With r2SCAN + one-dimensional multiphonon theory with HSE06 coupling, we obtain for Al on Si's site next to Sn on Si's site in α-quartz SiO2 [P3221] (net spin 0 μB at charge -1 and 1 μB at charge -2) (remark: the same atoms are lower as another defect; the pair isn't bound at some charges; the carrier changes its orbital on the way; from an extrapolated curve; the repulsion is overstated; such values missed their lab check badly, and real capture can be far faster) an electron capture cross section by direct multiphonon emission at room temperature for the defect in charge state -1 of 2e-23 cm².